Simulation summary

Task: estimate the HSE06-D3(BJ)//r2SCAN+rVV10 with a CCSD(T) cluster correction result for the reaction O-SiH3* + glycol → O-SiH2(OCH2CH2OH)* + H2 (co-reactant's ligand exchange; following O-H* + SiH3(NiPr2) → O-SiH3* + HNiPr2; the grafted Si is bonded to one O of the surface) on α-cristobalite SiO2(101) with 4.9 single silanols per nm² (1.63 nm² cell) (remark: not checked against measurements).
Answer: adsorption energy prior to reaction (negative values indicate binding) -0.99 eV, energy of reaction ΔE_r (reactants and products both separated) -1.49 eV, reaction energy ΔE from non-interacting reactants to adsorbed products, desorption not included -1.54 eV and E_des of the gas-phase product 0.05 eV

Q: What does RPBE//r2SCAN+rVV10 give for the etch step Cl2(g) → Cl (held as an anion, near the surface but with no covalent bond to it) + Cl (on its neighbour Si), with the surface's Si-Si parted (the first reaction of Cl2 near the Si-Si back bond of (*Si)2(*SiH)SiCl) on Si(100) 2×1 with both atoms of every dimer bearing one H (periodic surface cell, 1.18 nm² in area) (remark: not checked against measurements; a structure isn't fully relaxed)?
A: The pre-reaction adsorption energy, negative for a bound state is 0.12 eV and the E(product) − E(separated reactants) is 0.32 eV.

Task: estimate the r2SCAN+rVV10 result for the reaction N-SiH2Cl* + N → N-SiHCl* + NH (hydrogen abstraction by a radical; following N-H* + SiH2Cl2 → N-SiH2Cl* + HCl; the grafted Si is bonded to one NH of the surface) on NH2/NH-terminated β-Si3N4(0001) (6.0 and 6.0 nm⁻², respectively) (simulation box cross-sectional area: 1.50 nm2) (remark: not checked against measurements; no other adsorption site was searched).
Answer: adsorption energy prior to reaction (negative values indicate binding) -0.11 eV

Q: What does ωB97M-V//r2SCAN+rVV10 give for the reaction O-H* + Ti(OiPr)4 → O-Ti(OiPr)3* + iPrOH (first ligand exchange) on hydroxylated In2O3 (bixbyite) (111), 3.4 bridging OH/nm^2 (slab model with a 1.78 nm² lateral cell) (remark: not checked against measurements; a more strongly bound state lies off this path)?
A: The adsorption energy prior to reaction, negative for binding is -2.45 eV.

Task: estimate the r2SCAN+rVV10 result for the etch step (*Ge)(*GeH)2GeH + HCl(g) → (*GeH)2GeHCl + *GeH (HCl breaking the Ge-Ge back bond) on Ge(110), with one H on each top Ge atom (1.36 nm² cell) (remark: not checked against measurements).
Answer: pre-reaction adsorption energy (negative = favorable) -0.14 eV and E(product) − E(separated reactants) -0.06 eV

Q: What does RPBE//r2SCAN+rVV10 give for the etch step (*Ge)(*Si)GeCl2 + H(g) → (*Ge)GeHCl2 + *Si• (H• breaking the Ge-Si back bond, from the Ge side; once the site has reacted with 1 Cl2) on Cl-covered Si0.5Ge0.5(100) surface (2×1, 1 Cl on each dimer atom) (at a site with one Ge that starts bonded to Cl at 2.18, Cl at 2.27, Si at 2.44 and Ge at 2.52 Å, whose 2.44 Å bond breaks, 1.22 nm² cell) (remark: not checked against measurements; includes the strain of a crowded layer; one random arrangement of the alloy)?
A: The pre-reaction adsorption energy (negative = favorable) is 0.07 eV, the E(product) − E(separated reactants) is -1.27 eV and the reaction energy from separated reactants to product at the most favorable site found is -1.86 eV.

Task: estimate the HSE06-D3(BJ)//r2SCAN+rVV10 result for the reaction O-H* + SiH2Cl2 → O-SiH2Cl* + HCl (first ligand exchange) on hydroxylated α-Al2O3(0001), with 5.1 terminal OH and 5.1 bridging OH per nm² (1.37 nm² cell) (remark: not checked against measurements).
Answer: adsorption energy prior to reaction (negative values indicate binding) -0.63 eV, energy of reaction ΔE_r (reactants and products both separated) -0.65 eV, reaction energy ΔE from non-interacting reactants to adsorbed products, desorption not included -0.77 eV and E_des of the gas-phase product 0.13 eV

Q: What does HSE06-D3(BJ)//r2SCAN+rVV10 give for the reaction H2Se(g) → SeH* + H* (dissociative adsorption; SeH goes to the In atom and H to the P atom) at two bonded surface atoms (bare In and bare P) on clean InP(110) (1.47 nm² cell) (remark: not checked against measurements)?
A: The adsorption energy prior to reaction, negative for binding is -1.05 eV and the energy of the product relative to the separated reactants is -1.53 eV.